Calculated properties

r²SCAN+rVV10 predicts that sphalerite-structure AlN:(Ca,V) with 8.33 at.% Ca and 4.17 at.% V relative to all cations (stress-free, one quasi-random Al42Ca4V2N48 cell) has an effective CN of Al of 3.9, a mean Al bond length of 1.896 Å, an effective CN of V of 4.0, a mean V bond length of 1.824 Å, an effective CN of Ca of 4.0 and a mean Ca bond length of 2.232 Å.

harmonic transition-state theory on optB88-vdW//rev-vdW-DF2 predicts that the elementary step SiH$_2$I* + * → SiH$_2$* + I* on TaSi$_2$(10$\bar{1}$2) with Si termination (remark: the same calculation in rev-vdW-DF2 missed its lab check on barriers) has a log10 of the forward rate constant in s⁻¹ at 200 °C of 9.3, a log10 of the forward rate constant in s⁻¹ at 300 °C of 9.9 and a log10 of the forward rate constant in s⁻¹ at 400 °C of 10.3.

HISS predicts that V_O defect in amorphous In-Ga oxide, In/Ga = 1/5 (180-atom sample no. 5, Fermi level at the conduction band minimum, against ½O2) (remark: a learned potential made the glass; not checked against measurements) has an E$_f$ + E$_m$ (lowest formation energy, long-range migration barrier), q = +2 of 5.54 eV.

PBE0-D3(BJ)/SMD//B3LYP-D4 predicts that the aqueous cleavage of the Si-O bond of Si(CH3)3-OSiH3 (a cluster model of a low-k organosilicate) by acetic acid (3 further explicit waters, etchant at 1 mol/L, associative path) (remark: this method missed its lab check) has a ΔG of the reactant complex vs. separated reactants (25 °C) of 24.2 kJ/mol, a Gibbs free energy of the first transition state (Si-O bond formation) relative to the separated reactants at 25 °C of 118.9 kJ/mol, a ΔG(INT) vs. separated reactants (adduct, 25 °C) of 115.3 kJ/mol and a G(product complex) − G(separated reactants) at 25 °C of 47.2 kJ/mol.

HSE06 on r²SCAN geometries gives BaTiO3 [P4mm] (tetragonal perovskite structure, in tension along [100], other stresses relaxed) (remark: the same calculation in r2SCAN missed its lab check; in r2SCAN the structure is unstable, or nearly so, even before it's strained; earlier instabilities weren't tested) an ideal tensile strength (ITS) estimate at the critical strain from r2SCAN of 20.6 GPa.

rev-vdW-DF2 predicts that the reaction MoH2Cp2* + H* → MoHCp2* + H2* on Mo(110) (remark: this method missed its lab check; only an estimate, as no saddle converged) has a reaction barrier referenced to the separately adsorbed reactants of 1.66 eV.

transition-state theory on HSE06-D3(BJ)//r²SCAN+rVV10 gives tetrakis(dimethylamido)molybdenum adsorbed on amorphous Al$_2$O$_3$ with 7.2 OH/nm² (1.11 nm² cell) (remark: not checked against measurements; a lower, reacted state exists; a structure isn't fully relaxed; one patch of a glass that a learned potential made; the slab has a lower form) an Arrhenius activation energy E$_a$,des for desorption of the intact molecule, T = 250 °C of 1.24 eV, a log10 of the rate coefficient for molecular desorption in s⁻¹ at 150 °C of 7.1, a log10 of the rate coefficient for molecular desorption in s⁻¹ at 250 °C of 9.9 and a log10 of the rate coefficient for molecular desorption in s⁻¹ at 350 °C of 11.8.

r²SCAN+rVV10 predicts that Pt single atom on pristine GaSe monolayer, free-standing (where it lands) (remark: this method missed its lab check) has a d$_⊥$ from the sheet mid-plane of 2.16 Å.